Y-doped antipolar orthorhombic Pbca Hf₀.₅Zr₀.₅O₂ with 6.25% Y on the cation sites and 1.56% charge-compensating O vacancies on the O sites (+1% biaxial strain relative to the polar phase's (111) plane, lowest-energy orientation for this phase, one Hf₁₅Zr₁₅Y₂O₆₃ SQS cell) was studied in PBEsol (remark: not checked against measurements), where its shortest edge length of the pseudo-cubic unit cell equals 5.050 angstrom, its second-longest pseudocubic lattice parameter equals 5.107 angstrom and its pseudocubic long-axis length equals 5.262 angstrom.
Within LDA on r²SCAN+rVV10 geometries, a freestanding (1̄11)-oriented monoclinic HfO₂ (P21/c) thin film with a thickness of 5 cation layers (exchange of one O for 2 F on both faces, 2 per face per 44 Å² cell) (remark: not checked against measurements) is found to have a surface formation energy (mean of both faces, relative to the crystal and free HF and H2O at 0 K) of -0.2 J/m², an E − E_ref (ref.: bulk monoclinic P21/c with isolated HF and H₂O at 0 K) of -52.8 meV per cation, an E(products) − E(reactants) per O replaced by 2 F when the clean slab reacts with HF and liberates H₂O of -2.162 eV and an absolute electrostatic potential energy difference between the vacuum regions on either side of the slab of 0.00 eV.
Within r2SCAN, ZrO₂ in the tetragonal P42/nmc phase with 6.25% titanium substitution on the cation sublattice (-1% biaxial strain relative to the polar phase's (111) plane, lowest-energy orientation for this phase, one Zr₃₀Ti₂O₆₄ SQS cell) (remark: the same calculation in r2SCAN+rVV10 missed its lab check) is found to have an energy relative to the polar orthorhombic Pca2_1 film of 13.7 meV per formula unit.
Within ωB97M-V//ωB97X-D3(BJ), the gas-phase dissociative ionization e⁻ + SnH3Et → SnH3⁺ + C2H5 + 2 e⁻ (remark: not checked against measurements) is found to have a thermodynamic threshold (T = 0 K) of 10.28 eV.
A Si atom (in C5H15N2Si; bonded to 2 N and C, and to 2 Mo of the surface) of reacted SiMe2(NMe2)2 (split into C5H15N2Si (on Mo) and CH3 (on Mo)) on bare Mo(110) slab (coverage = 0.89/nm2) was studied in r²SCAN on r²SCAN+rVV10 geometries (remark: other products may be lower), where its Bader charge on Si in the ground state equals 1.92 e, its final-state Bader charge of Si, including the core-hole charge equals 1.46 e and its Bader electron gain ΔN of the adsorbate in response to core ionization (overestimates the transferred charge) equals 0.84.
Within PBEsol (partly with r²SCAN force constants) + T-matrix and Boltzmann transport, Ge on Si's site in 3C-SiC (space group F-43m) (neutral, 1e20 defects/cm³) (remark: the same calculation in r2SCAN missed its lab check; may not be converged in the phonon mesh) is found to have a lattice thermal conductivity κL at 300 K in the mass-only approximation for defect scattering of 250 W/m·K and a phonon thermal conductivity at 300 K with defect-induced force-constant changes but no mass difference of 456 W/m·K.
the gas-phase reaction SiH3Me → SiHMe + H2 was studied in transition-state theory on r²SCAN-D4//PBE0-D3(BJ) (remark: not checked against measurements; the saddle lies below the separated products), where its log10(k∞/s⁻¹) at 200 °C equals -12.6, its log10(k∞/s⁻¹) at 300 °C equals -7.9 and its log10(k∞/s⁻¹) at 400 °C equals -4.6.
atomic oxygen (one atom) on a freestanding monolayer h-BN nanosheet with a single N-site vacancy (at the permeation transition state, relaxed defect with two inequivalent sides, one labeled upper) was studied in r²SCAN+rVV10, where its harmonic frequency of the adsorbate's highest mode (frozen substrate) equals 818 cm-1 and its 2nd highest harmonic wavenumber of the guest with the sheet frozen equals 728 cm-1.